Crystal, Symmetry, Functional, Result
YNb2Ge2, I4/mmm, r2SCAN, unscreened Drude ħω_p 3.99 eV; lowest bare plasma energy over all polarisations 2.40 eV; lowest plasmon energy 17.74 eV; solar absorptance of an opaque sample 47 %; daylight transmittance of a 10 nm film 19 %; width of the energy range where the principal components of Re ε differ in sign 0.12 eV
Ta2Co3, Fdd2, r2SCAN, unscreened Drude ħω_p 2.42 eV; lowest bare plasma energy over all polarisations 2.14 eV; lowest plasmon energy 18.40 eV; localized surface plasmon resonance quality factor −ε_1/ε_2 at 633 nm 0.02; solar absorptance of an opaque sample 36 %; daylight transmittance of a 10 nm film 13 %
TiTc, Pm-3m, r2SCAN, unscreened Drude ħω_p 7.74 eV; lowest plasmon energy 11.09 eV; solar absorptance of an opaque sample 36 %; daylight transmittance of a 10 nm film 22 %; mean interband ε″ (800–2500 nm) 26
LaAgAs, P6_3/mmc, r2SCAN, unscreened Drude ħω_p 3.12 eV; lowest bare plasma energy over all polarisations 2.53 eV; lowest plasmon energy 12.63 eV; solar absorptance of an opaque sample 58 %; daylight transmittance of a 10 nm film 30 %; width of the energy range where the principal components of Re ε differ in sign 0.00 eV
Ti2NiAs2, P6_3/mmc, r2SCAN, unscreened Drude ħω_p 1.94 eV; lowest plasmon energy 19.25 eV; solar absorptance of an opaque sample 46 %; daylight transmittance of a 10 nm film 24 %; width of the energy range where the principal components of Re ε differ in sign 0.00 eV; mean interband ε″ (800–2500 nm) 39
Hf2FeSi2, P4/mbm, r2SCAN, unscreened Drude ħω_p 3.10 eV; lowest plasmon energy 19.02 eV; solar absorptance of an opaque sample 49 %; daylight transmittance of a 10 nm film 26 %; width of the energy range where the principal components of Re ε differ in sign 0.00 eV; mean interband ε″ (800–2500 nm) 29
Sr2AuZn3Sn4, P-4m2, r2SCAN, unscreened Drude ħω_p 4.31 eV; lowest bare plasma energy over all polarisations 3.36 eV; solar absorptance of an opaque sample 40 %; daylight transmittance of a 10 nm film 20 %; mean interband ε″ (800–2500 nm) 25
SrPd5Ge3, Cmcm, r2SCAN, unscreened Drude ħω_p 3.32 eV; lowest bare plasma energy over all polarisations 2.89 eV; lowest plasmon energy 13.29 eV; localized surface plasmon resonance quality factor −ε_1/ε_2 at 633 nm 0.29; solar absorptance of an opaque sample 39 %; daylight transmittance of a 10 nm film 29 %
Mg4ZrAu5, P4/mmm, r2SCAN, unscreened Drude ħω_p 6.58 eV; lowest bare plasma energy over all polarisations 5.42 eV; localized surface plasmon resonance quality factor −ε_1/ε_2 at 633 nm 1.2; solar absorptance of an opaque sample 22 %; daylight transmittance of a 10 nm film 26 %; width of the energy range where the principal components of Re ε differ in sign 0.00 eV
Hf5TaRu4, P4/mmm, r2SCAN, unscreened Drude ħω_p 4.11 eV; lowest bare plasma energy over all polarisations 3.00 eV; lowest plasmon energy 15.53 eV; solar absorptance of an opaque sample 44 %; daylight transmittance of a 10 nm film 22 %; width of the energy range where the principal components of Re ε differ in sign 0.00 eV
Ti2PdCu, P4/mmm, r2SCAN, unscreened Drude ħω_p 5.18 eV; lowest bare plasma energy over all polarisations 5.10 eV; lowest plasmon energy 12.85 eV; localized surface plasmon resonance quality factor −ε_1/ε_2 at 633 nm 0.32; solar absorptance of an opaque sample 37 %; daylight transmittance of a 10 nm film 32 %
Ca4PdAu3, I4/mmm, r2SCAN, unscreened Drude ħω_p 6.02 eV; lowest plasmon energy 10.60 eV; localized surface plasmon resonance quality factor −ε_1/ε_2 at 633 nm 0.87; solar absorptance of an opaque sample 33 %; daylight transmittance of a 10 nm film 43 %; width of the energy range where the principal components of Re ε differ in sign 0.00 eV
Ta12P7, P-6, r2SCAN, unscreened Drude ħω_p 1.65 eV; lowest bare plasma energy over all polarisations 1.43 eV; lowest plasmon energy 22.04 eV; localized surface plasmon resonance quality factor −ε_1/ε_2 at 633 nm 0.00; solar absorptance of an opaque sample 39 %; daylight transmittance of a 10 nm film 18 %
Ca2LaMg9, R-3m, r2SCAN, unscreened Drude ħω_p 3.60 eV; lowest bare plasma energy over all polarisations 3.51 eV; lowest plasmon energy 10.22 eV; localized surface plasmon resonance quality factor −ε_1/ε_2 at 633 nm 1.1; solar absorptance of an opaque sample 27 %; daylight transmittance of a 10 nm film 35 %
La2Rh4AgSn3, P-4m2, r2SCAN, unscreened Drude ħω_p 3.42 eV; lowest bare plasma energy over all polarisations 2.73 eV; lowest plasmon energy 12.12 eV; localized surface plasmon resonance quality factor −ε_1/ε_2 at 633 nm 0.06; solar absorptance of an opaque sample 42 %; daylight transmittance of a 10 nm film 26 %
Ag7In2Ga2, C2/m, r2SCAN, unscreened Drude ħω_p 5.69 eV; lowest bare plasma energy over all polarisations 5.29 eV; lowest plasmon energy 9.83 eV; localized surface plasmon resonance quality factor −ε_1/ε_2 at 633 nm 1.0; solar absorptance of an opaque sample 23 %; daylight transmittance of a 10 nm film 20 %
HfIn, P4/mmm, r2SCAN, unscreened Drude ħω_p 5.42 eV; lowest bare plasma energy over all polarisations 4.44 eV; lowest plasmon energy 14.17 eV; solar absorptance of an opaque sample 46 %; daylight transmittance of a 10 nm film 26 %; width of the energy range where the principal components of Re ε differ in sign 0.00 eV
Hf3Pd, P4/mmm, r2SCAN, unscreened Drude ħω_p 3.96 eV; lowest bare plasma energy over all polarisations 3.80 eV; lowest plasmon energy 15.58 eV; localized surface plasmon resonance quality factor −ε_1/ε_2 at 633 nm 0.31; solar absorptance of an opaque sample 38 %; daylight transmittance of a 10 nm film 21 %
Ca2Au3P, Pmm2, r2SCAN, unscreened Drude ħω_p 4.74 eV; lowest bare plasma energy over all polarisations 3.91 eV; lowest plasmon energy 11.71 eV; solar absorptance of an opaque sample 50 %; daylight transmittance of a 10 nm film 47 %; width of the energy range where the principal components of Re ε differ in sign 0.16 eV
Y2FeGa, P4/mmm, r2SCAN, unscreened Drude ħω_p 3.43 eV; lowest bare plasma energy over all polarisations 1.79 eV; lowest plasmon energy 13.46 eV; solar absorptance of an opaque sample 47 %; daylight transmittance of a 10 nm film 23 %; width of the energy range where the principal components of Re ε differ in sign 0.00 eV
La3Rh7Zn2, R-3m, r2SCAN, unscreened Drude ħω_p 2.05 eV; lowest bare plasma energy over all polarisations 1.34 eV; lowest plasmon energy 10.80 eV; localized surface plasmon resonance quality factor −ε_1/ε_2 at 633 nm 0.18; solar absorptance of an opaque sample 37 %; daylight transmittance of a 10 nm film 19 %
ZrNi4Zn3, Pmma, r2SCAN, unscreened Drude ħω_p 3.31 eV; lowest bare plasma energy over all polarisations 2.09 eV; lowest plasmon energy 14.23 eV; localized surface plasmon resonance quality factor −ε_1/ε_2 at 633 nm 0.02; solar absorptance of an opaque sample 41 %; daylight transmittance of a 10 nm film 23 %
La2Cu3, Cmce, r2SCAN, unscreened Drude ħω_p 3.19 eV; lowest bare plasma energy over all polarisations 2.79 eV; lowest plasmon energy 11.04 eV; localized surface plasmon resonance quality factor −ε_1/ε_2 at 633 nm 0.65; solar absorptance of an opaque sample 35 %; daylight transmittance of a 10 nm film 28 %
La2AgAu3, Fmmm, r2SCAN, unscreened Drude ħω_p 4.49 eV; lowest bare plasma energy over all polarisations 3.74 eV; lowest plasmon energy 11.06 eV; localized surface plasmon resonance quality factor −ε_1/ε_2 at 633 nm 1.0; solar absorptance of an opaque sample 36 %; daylight transmittance of a 10 nm film 44 %
Sr2La4P3O2, I4/mmm, r2SCAN+rVV10, unscreened Drude ħω_p 2.53 eV; lowest bare plasma energy over all polarisations 0.25 eV; lowest plasmon energy 12.12 eV; solar absorptance of an opaque sample 65 %; daylight transmittance of a 10 nm film 62 %; width of the energy range where the principal components of Re ε differ in sign 0.09 eV
LaCu2Zn5, Immm, r2SCAN, unscreened Drude ħω_p 5.73 eV; lowest bare plasma energy over all polarisations 4.76 eV; lowest plasmon energy 12.40 eV; localized surface plasmon resonance quality factor −ε_1/ε_2 at 633 nm 0.93; solar absorptance of an opaque sample 27 %; daylight transmittance of a 10 nm film 27 %
CaZn2Ga3, Immm, r2SCAN, unscreened Drude ħω_p 5.41 eV; lowest bare plasma energy over all polarisations 3.94 eV; lowest plasmon energy 13.21 eV; localized surface plasmon resonance quality factor −ε_1/ε_2 at 633 nm 0.57; solar absorptance of an opaque sample 27 %; daylight transmittance of a 10 nm film 15 %
MgAg2Au8, C2/m, r2SCAN, unscreened Drude ħω_p 7.11 eV; lowest bare plasma energy over all polarisations 6.74 eV; localized surface plasmon resonance quality factor −ε_1/ε_2 at 633 nm 3.6; solar absorptance of an opaque sample 20 %; daylight transmittance of a 10 nm film 55 %; width of the energy range where the principal components of Re ε differ in sign 0.00 eV
LuRhAl, Pnma, r2SCAN, unscreened Drude ħω_p 3.85 eV; lowest bare plasma energy over all polarisations 2.22 eV; localized surface plasmon resonance quality factor −ε_1/ε_2 at 633 nm 0.14; solar absorptance of an opaque sample 40 %; daylight transmittance of a 10 nm film 26 %; mean interband ε″ (800–2500 nm) 39
Sn2P, Cmcm, r2SCAN, unscreened Drude ħω_p 6.32 eV; lowest bare plasma energy over all polarisations 5.36 eV; lowest plasmon energy 15.41 eV; localized surface plasmon resonance quality factor −ε_1/ε_2 at 633 nm 0.67; solar absorptance of an opaque sample 24 %; daylight transmittance of a 10 nm film 11 %
Y6BiAs2Te3, C2/m, r2SCAN+rVV10, unscreened Drude ħω_p 2.79 eV; lowest bare plasma energy over all polarisations 2.31 eV; lowest plasmon energy 15.84 eV; solar absorptance of an opaque sample 62 %; daylight transmittance of a 10 nm film 56 %; width of the energy range where the principal components of Re ε differ in sign 0.00 eV
Ir3Te4S2, C2/m, r2SCAN, unscreened Drude ħω_p 1.58 eV; lowest bare plasma energy over all polarisations 0.85 eV; lowest plasmon energy 0.48 eV; interband absorption onset energy 0.61 eV; width of the transparency window above the plasmon 0.13 eV; solar absorptance of an opaque sample 54 %